First-principles data

Calculations on Li4ReO5 (I4/m) with r2SCAN yield a largest atom-resolved magnetic moment of 0.41 μB, a saturation magnetisation μ_0M_s of 0.00 T, a spin polarization ratio at the Fermi energy (absolute value) of 0.00 % and a magnetic energy difference ΔE = E_other − EFM (lowest-energy other order) of -7 meV per magnetic atom. Calculations on Ca4Sc2O5 (P-3m1) with r2SCAN yield a G-modulus of 36 GPa and a Young's modulus of elasticity of 96 GPa. Calculations on wakefieldite (YVO4) (temperature: 600) with HSE06 yield a lattice thermal cond. κ_latt ∥ c (T = 600 K, HSE06, Boltzmann eq.) of 5.73 W/(m·K). With r2SCAN, we obtain for Cs3RbHf2O6 (Ama2) a heat of formation of -2.69 eV per atom.